First-principles data

formula, space group, case, theory, quadrupole coupling eQVzz/h of ²⁷Al [MHz], net spin on the atom (in its Voronoi cell) [electrons]
wurtzite AlN, P63mc, "C on N's site next to Zn on Al's site, charge -1, spin 1/2, about C3v symmetry, nucleus: Al with 4 N at 1.85 to 1.90 Å, 3.74 Å from the atom with the most spin, mean of 6 alike", r2SCAN on HSE06 geometries, -3.81, -0.001